{"compound": "HgZn₄S₃Se₂", "space_group": "No. 44", "method": "GGA-PBEsol", "transverse elastic wave velocity in the polycrystal [km s⁻¹]": 2.230, "Debye temperature Θ_D from the average sound velocity [K]": 267.2}
{"compound": "Sr₄Ca₂SnGeTe₈", "space_group": "No. 12", "method": "PET-OMat-S (machine-learned potential)", "transverse elastic wave velocity in the polycrystal [km s⁻¹]": 2.117, "Debye temperature Θ_D from the average sound velocity [K]": 214.0}
{"compound": "Ni₃Pt₅Si₈Ge₈", "space_group": "No. 139", "method": "MACE-MPA-0 (machine-learned potential)", "transverse elastic wave velocity in the polycrystal [km s⁻¹]": 1.923, "Debye temperature Θ_D from the average sound velocity [K]": 254.1}
{"compound": "Sc₈P₄Se₃S", "space_group": "No. 42", "method": "PET-OMAD-S (machine-learned potential)", "transverse elastic wave velocity in the polycrystal [km s⁻¹]": 3.792, "Debye temperature Θ_D from the average sound velocity [K]": 471.6}
{"compound": "La₄ZnCd₂HgSi₄", "space_group": "No. 5", "method": "PET-MAD-S 1.6 (machine-learned potential)", "transverse elastic wave velocity in the polycrystal [km s⁻¹]": 2.343, "Debye temperature Θ_D from the average sound velocity [K]": 268.0}
{"compound": "K₂TeIBr₃", "space_group": "No. 42", "method": "r2SCAN meta-GGA", "transverse elastic wave velocity in the polycrystal [km s⁻¹]": 1.248, "Debye temperature Θ_D from the average sound velocity [K]": 123.1}
{"compound": "HfTiRu6C", "space_group": "F-43m", "method": "MACE-MPA-0 (machine-learned potential)", "transverse elastic wave velocity in the polycrystal [km s⁻¹]": 2.731, "Debye temperature Θ_D from the average sound velocity [K]": 379.5}
{"compound": "Ta₂Co₃Ni₃Al₄", "space_group": "No. 139", "method": "MACE-MPA-0 (machine-learned potential)", "transverse elastic wave velocity in the polycrystal [km s⁻¹]": 2.972, "Debye temperature Θ_D from the average sound velocity [K]": 424.9}